hexagonal NaSnN(11-20) surface (#186), 6.6 Å film by DFT (PBEsol) → theoretical band gap 0.78 eV
tetragonal Ba2SnPbO6 (#87) by PBE0@PBE (remark: doubtful: the k-points may have missed a band edge, or a crossing of bands) → theoretical band gap 1.63 eV
scheelite zirconium orthogermanate(001) surface, 10.5 Å film by HSE06 hybrid DFT → theoretical band gap 5.69 eV
antifluorite Mg2Sn (Fm-3m), (110) surface, 4.8 Å film by PBE+D3(BJ) → theoretical band gap 0.53 eV; vs experiment: bulk Mg2Sn (C1, Fm-3m): band gap 0.33 eV
rock-salt potassium iodide by HSE06@PBE → theoretical band gap 4.93 eV; vs experiment: band gap 6.3 eV (rocksalt, 80 K, direct, Γ15(3/2)-Γ1 interband threshold, optical absorption)
orthorhombic Ga3As2Sb (#44) by revPBE → theoretical band gap 0.36 eV
orthorhombic P2TaNbO8 (#71) by RPBE → theoretical band gap 0.00 eV
cubic Zn4Te3Se (#215) by HSE06@PBE → theoretical band gap 1.99 eV